LuHf5CoTe2 (space group No. 38) was studied in r2SCAN+rVV10, where its transport spin polarization (negative if minority spins dominate) equals 0.0 %, its rms Fermi velocity equals 3.95 10⁵ m/s, its min. plasma freq. over all directions equals 1.14 eV, its resistivity–mean free path product equals 18.9 10⁻¹⁶ Ω m², its ρ0λ along the optimal transport axis equals 7.0 10⁻¹⁶ Ω m² and its highest ρλ among the transport axes equals 154.3 10⁻¹⁶ Ω m².
Within r²SCAN, YAlGe (space group No. 63) is found to have a transport spin polarization (negative if minority spins dominate) of 0.0 %, a min. plasma freq. over all directions of 3.38 eV, a max. eigenvalue of the ωp tensor of 4.76 eV, a resistivity–mean free path product of 21.1 10⁻¹⁶ Ω m², a ρ0λ along the optimal transport axis of 15.3 10⁻¹⁶ Ω m² and a highest ρλ among the transport axes of 30.0 10⁻¹⁶ Ω m².
Zr2CBr2 (space group No. 164) was studied in r2SCAN+rVV10, where its transport spin polarization (negative if minority spins dominate) equals 0.0 %, its rms Fermi velocity equals 4.08 10⁵ m/s, its resistivity–mean free path product equals 55.2 10⁻¹⁶ Ω m², its ρ0λ along the optimal transport axis equals 37.6 10⁻¹⁶ Ω m², its max. eigenvalue of the ωp tensor equals 2.67 eV and its mean in-plane plasma energy ħω_p equals 2.67 eV.
Within r2SCAN+rVV10, Lu2CBi (space group P63/mmc) is found to have a transport spin polarization (negative if minority spins dominate) of 0.0 %, an rms Fermi velocity of 8.18 10⁵ m/s, a min. plasma freq. over all directions of 1.24 eV, a resistivity–mean free path product of 23.5 10⁻¹⁶ Ω m², a ρ0λ along the optimal transport axis of 16.4 10⁻¹⁶ Ω m² and a highest ρλ among the transport axes of 175.2 10⁻¹⁶ Ω m².
HfNi2Si2 (space group No. 139) was studied in r²SCAN, where its transport spin polarization (negative if minority spins dominate) equals 0.0 %, its min. plasma freq. over all directions equals 4.80 eV, its max. eigenvalue of the ωp tensor equals 6.73 eV, its resistivity–mean free path product equals 9.7 10⁻¹⁶ Ω m², its ρ0λ along the optimal transport axis equals 7.2 10⁻¹⁶ Ω m² and its highest ρλ among the transport axes equals 11.8 10⁻¹⁶ Ω m².
Within r²SCAN, TiMoB4 (space group No. 191) is found to have a transport spin polarization (negative if minority spins dominate) of 0.0 %, a min. plasma freq. over all directions of 5.63 eV, a max. eigenvalue of the ωp tensor of 6.75 eV, a resistivity–mean free path product of 7.7 10⁻¹⁶ Ω m², a ρ0λ along the optimal transport axis of 7.0 10⁻¹⁶ Ω m² and a highest ρλ among the transport axes of 9.5 10⁻¹⁶ Ω m².
Sr2Au3Ga8 (space group No. 139) was studied in r2SCAN+rVV10, where its transport spin polarization (negative if minority spins dominate) equals 0.0 %, its rms Fermi velocity equals 8.87 10⁵ m/s, its min. plasma freq. over all directions equals 3.32 eV, its resistivity–mean free path product equals 15.6 10⁻¹⁶ Ω m², its ρ0λ along the optimal transport axis equals 12.0 10⁻¹⁶ Ω m² and its highest ρλ among the transport axes equals 38.5 10⁻¹⁶ Ω m².
Pa3Tc3Ga8 (space group No. 71) was studied in r²SCAN, where its transport spin polarization (negative if minority spins dominate) equals -16 %, its min. plasma freq. over all directions equals 2.08 eV, its max. eigenvalue of the ωp tensor equals 2.67 eV, its resistivity–mean free path product equals 27.9 10⁻¹⁶ Ω m², its ρ0λ along the optimal transport axis equals 21.0 10⁻¹⁶ Ω m² and its highest ρλ among the transport axes equals 34.3 10⁻¹⁶ Ω m².